Q: What does PBEsol on HSE06 geometries give for substitutional Au on the Si site (Au_{Si}) in 3C-SiC (F-43m) (3C polytype, charge +2, spin 1/2, about C3v symmetry, nucleus: Si with 4 C at 1.87 to 1.88 Å, 1.88 Å from the atom with the most spin, mean of 3 alike) (remark: the isotropic part lacks core polarization)?
A: The ²⁹Si a_iso is 12.1 MHz and the anisotropic ²⁹Si hyperfine constant b (A∥ = a + 2b) is 0.14 MHz.